Compound  Symmetry  System  Method  Remark  Result
normal Si-Si bond with added chlorine near the Si(001)/SiO2 interface in model 2  -  depth in Si = 1.9 Å, relative to interface 1  DFT-HSE06  one site in one model; a metastable level; the passivant doesn't stay bonded at the defect; a lower state of another sort isn't counted; this method missed its lab check  transition level above valence band of Si (0/-1) 0.21 eV
HfO2 in space group Pca2₁ (No. 29)  -  stress-free, uniform polarization reversal with the polar and spacer layers swapping roles  DFT-r2SCAN  the same calculation in r2SCAN+rVV10 missed its lab check; another path to the same state is lower; real films switch at far lower fields  intrinsic coercive field from the path's steepest slope (forward) 19.3 MV/cm; intrinsic coercive field from the path's steepest slope (backward) 18.7 MV/cm
the gas-phase reaction Hf(NMe2)3(NEtMe) → Hf(NHMe)(NMe2)3 + C2H4  -  -  ωB97M-V//PBE0-D3(BJ)  not checked against measurements  activation enthalpy at 298 K (one step) 277.8 kJ/mol; Gibbs energy of activation at 298 K and 1 bar (one step) 278 kJ/mol; Gibbs energy of activation at 500 K and 1 bar (one step) 278 kJ/mol; Gibbs energy of activation at 700 K and 1 bar (one step) 279 kJ/mol
TiSi2  Fddd  unsupported (001) film with a thickness of 0.64 nm, made, 3-atomic-layer slab with an ordered overlayer of 5.1 F atoms per nm² adsorbed on its upper surface, axes chosen so that a < b < c  DFT-r2SCAN  magnetic here, unlike the bulk, perhaps spuriously; functionals differ widely on its moments  largest atomic magnetic moment 0.33 μB; lowest atomic magnetic moment (negative if opposed to the largest) -0.08 μB; net sum of the atomic magnetic moments (per 10-atom cell) 0.29 μB